* rock-salt GaTe in Fm-3m, (110) surface, 6.1 Å film: PBEsol mean density of states in a window of roughly ±0.2 eV centred on EF 0.501 states/eV per atom
* Sr3Rh4Zn2, (001) film, thickness: approx. 8 Å, indexing: ordered cell, substitution: Ir for outermost Rh: r2SCAN (remark: doubtful) mean density of states in a window of roughly ±0.2 eV centred on EF 0.647 states/eV per atom
* MgCu3Zn2 (10-10) surface in P63/mmc, 7.2 Å thick layer: r²SCAN+D4 mean density of states in a window of roughly ±0.2 eV centred on EF 0.281 states/eV per atom
* Ti4C3Bi (11-20) surface in R-3m, 6.3 Å thick layer: mBEEF mean density of states in a window of roughly ±0.2 eV centred on EF 0.646 states/eV per atom
* Fe2CoAl in F-43m: HSE06 mean density of states in a window of roughly ±0.2 eV centred on EF 0.509 states/eV per atom, degree of spin polarisation around EF -52.95 %, largest atomic spin magnetic moment 2.949 μ_B
* PdAu6In2 (001) surface in C2/m, 8.0 Å thick layer: r2SCAN mean density of states in a window of roughly ±0.2 eV centred on EF 0.348 states/eV per atom
* Y3Pt2Ni (100) surface in P21/m, 10.9 Å thick layer: r²SCAN+rVV10 mean density of states in a window of roughly ±0.2 eV centred on EF 0.686 states/eV per atom
* SrInN, (100) film, thickness: approx. 10 Å, indexing: ordered cell, substitution: Tl for outermost In: rev-vdW-DF2 mean density of states in a window of roughly ±0.2 eV centred on EF 0.311 states/eV per atom